Calculated properties

Crystal; Case; Functional; Remark; Result
InGaZnO4 in a low-density amorphous state at 5.53 g/cm³; "Ga atom (neighbours O at 1.84, 1.89, 2.03 and 2.09 Å; H at 1.62 Å; nearest metal Zn at 2.80 Å; 1.62 Å from the defect) at interstitial H (charge -1; as H on metal; nearest metals Ga at 1.6 Å, Zn at 2.0 Å, Ga at 2.6 Å, Zn at 3.1 Å and In at 3.2 Å)"; r2SCAN ΔSCF; "not checked against measurements; a learned potential made the glass; usually not the lowest form at this charge; without the cell's charged background, about 0.2 eV higher per unit of positive charge"; core-electron binding energy shift ΔCEBE of Ga 2p from the Ga mean in the defect-free film -0.30 eV
α-cristobalite SiO2(101) with 4.9 single silanols per nm²; etch step (*O)3Si(NH2) + HF(g) → (*O)3SiF + NH3(g) (HF replacing NH2), 1.63 nm² cell; RPBE//r2SCAN+rVV10; r2SCAN+rVV10 missed its lab check on barriers; "energy barrier from the adsorbed reactants to the transition state 1.02 eV; energy of the transition state with respect to the infinitely separated reactants 0.44 eV; Ea,rev (from adsorbed products) 1.13 eV"